Computed values

We ran DFT-HSE06 on Ba4BN3H2 in R-3m, no. 166 and found that its atomic volume is 23.0 Å3/atom.
We ran DFT-HSE06 on SnBrCl in Pnma, no. 62 and found that its computed direct band gap is 3.40 eV.